Computed values

formula & case & method & remark & ΔE_seg^s, bulk Ir substitutional site → SiC fracture surface (negative if segregation is favored) [eV] \\
\hline
Ta at the coincidence interface of Ir(111) with Si-terminated 3C-SiC(111) & one solute atom per 0.77 nm², matched at 4:3 surface cells, rotated by 30°, SiC strained by 1.9% and 1.9% & DFT-r2SCAN & not checked against measurements; an idealized interface, with no sites tried inside the SiC; the conductor would break within itself first; includes a transfer of charge that parted faces wouldn't have & 3.82 \\